compound  space group  system  theory  remark  vacancy–solute binding energy, positive for attraction [eV]
intermetallic IrAl  Pm-3m, no. 221  silicon diffusion by exchange with a vacancy, occupying the Ir lattice site, associated with a missing Ir atom  PBEsol on r²SCAN geometries  not checked against measurements  0.08
vanadium aluminium carbide (V2AlC)  P63/mmc, no. 194  manganese diffusion by exchange with a vacancy, occupying the Al lattice site, associated with a missing Al atom  optB86b-vdW on r²SCAN geometries  not checked against measurements  -0.06
intermetallic Ru2Al3  I4/mmm, no. 139  tungsten diffusion by exchange with a vacancy, occupying the Ru lattice site, associated with a missing Ru atom  DFT-r2SCAN  not checked against measurements  0.22
rhodium monosilicide (RhSi)  Pnma, no. 62  rhenium diffusion by exchange with a vacancy, Rh sublattice, paired with V_Rh, lattice parameters b < a < c  DFT-r2SCAN  not checked against measurements  0.31
TaSi2  P6222  Ga migration by the vacancy mechanism, on Si's site, paired with a vacancy of Si  PBEsol on r²SCAN geometries  not checked against measurements  0.01
molybdenum monophosphide (MoP)  P-6m2, no. 187  iron diffusion by exchange with a vacancy, occupying the P lattice site, associated with a missing P atom  RPBE on r²SCAN geometries  not checked against measurements  0.00
TiTaN2  I41/amd  Rh migration by the vacancy mechanism, an ordered alloy, on N's site, paired with a vacancy of N  DFT-r2SCAN  not checked against measurements  0.30
molybdenum mononitride (MoN)  Pnma, no. 62  hafnium diffusion by exchange with a vacancy, Mo-site substitution plus Mo vacancy, b < c < a cell convention  optB86b-vdW on r²SCAN geometries  not checked against measurements; the perfect host can distort, which makes this less sure; a structure wasn't relaxed in its final electronic state  0.40
ZrN  Fm-3m  Ir migration by the vacancy mechanism, on N's site, paired with a vacancy of N  RPBE on r²SCAN geometries  not checked against measurements  0.02
titanium disilicide (TiSi2)  Cmcm, no. 63  tungsten diffusion by exchange with a vacancy, substituting for Ti, with an Ti vacancy partner, cell setting a < c < b  PBEsol on r²SCAN geometries  not checked against measurements  0.30
zirconium disilicide (ZrSi2)  Cmcm, no. 63  germanium diffusion by exchange with a vacancy, on Si's site, paired with a Si vacancy, axes c < a < b  optB86b-vdW on r²SCAN geometries  not checked against measurements  0.09
divanadium nitride (V2N)  P-31m, no. 162  iron diffusion by exchange with a vacancy, occupying the V lattice site, associated with a missing V atom  optB86b-vdW on r²SCAN geometries  not checked against measurements  0.38
rhodium aluminide (RhAl)  Pm-3m, no. 221  yttrium diffusion by exchange with a vacancy, occupying the Al lattice site, associated with a missing Al atom  PBEsol on r²SCAN geometries  not checked against measurements  0.08
Ni2Si  Pnma  Sn migration by the vacancy mechanism, on Ni's site, paired with a vacancy of Ni, axes b < a < c  RPBE on r²SCAN geometries  not checked against measurements  0.46
titanium mononitride (TiN)  Fm-3m, no. 225  cadmium diffusion by exchange with a vacancy, occupying the N lattice site, associated with a missing N atom  RPBE on r²SCAN geometries  not checked against measurements  0.06
niobium(IV) carbide (NbC)  Fm-3m, no. 225  rhenium diffusion by exchange with a vacancy, occupying the Nb lattice site, associated with a missing Nb atom  DFT-r2SCAN  not checked against measurements  0.26
intermetallic OsAl  Pm-3m, no. 221  silver diffusion by exchange with a vacancy, occupying the Os lattice site, associated with a missing Os atom  PBEsol on r²SCAN geometries  not checked against measurements  0.26
dititanium nitride (Ti2N)  P42/mnm, no. 136  cadmium diffusion by exchange with a vacancy, occupying the Ti lattice site, associated with a missing Ti atom  optB86b-vdW on r²SCAN geometries  not checked against measurements; the host rearranges differently round the pair and the lone vacancy  1.21
hafnium monocarbide (HfC)  Fm-3m, no. 225  gallium diffusion by exchange with a vacancy, occupying the C lattice site, associated with a missing C atom  DFT-r2SCAN  not checked against measurements  0.06
nickel disilicide (NiSi2)  Fm-3m, no. 225  molybdenum diffusion by exchange with a vacancy, occupying the Ni lattice site, associated with a missing Ni atom  RPBE on r²SCAN geometries  not checked against measurements  0.17
intermetallic Mo3Al  Pm-3n, no. 223  beryllium diffusion by exchange with a vacancy, begun from Be on an Mo site and an Mo vacancy, lowest pair configuration with Be relocated to an Al site  DFT-r2SCAN  not checked against measurements; the host rearranges differently round the pair and the lone vacancy  0.72
titanium monocarbide (TiC)  Fm-3m, no. 225  bismuth diffusion by exchange with a vacancy, occupying the C lattice site, associated with a missing C atom  RPBE on r²SCAN geometries  not checked against measurements  0.16
intermetallic RuTi  Pm-3m, no. 221  beryllium diffusion by exchange with a vacancy, occupying the Ru lattice site, associated with a missing Ru atom  optB86b-vdW on r²SCAN geometries  not checked against measurements; a structure wasn't relaxed in its final electronic state  0.00
WC  P-6m2  V migration by the vacancy mechanism, on W's site, paired with a vacancy of W  DFT-r2SCAN  not checked against measurements  0.19